We ran DFT-PBEsol on Cs2NaTa3O9 (No. 164) and found that its average high-frequency dielectric constant is 5.988, its polarization-averaged long-wavelength refractive index is 2.447 and its refractive index difference ne − no is -0.006.